* first transition state of Ga-N bond breaking in the aqueous etching of GaN by HBr (modeled with the Ga(OH)₂(H₂O)-NHGa(OH)₂(H₂O) cluster), 3 further explicit waters, etchant at 1 mol/L, its parts already together, a path on which the metal first binds the new group; at this point: Ga-Br forms: ωB97M-V/SMD//B3LYP-D4 Ga-Br WBO (bond being formed) 0.22